DFT results

crystal & space group & theory & highest spin moment of any atom [Bohr magnetons] \\
\hline
titanium dibromide & Fm-3m & HSE06 & 1.683 \\
TiCl2 & Fm-3m & PBEsol & 1.549 \\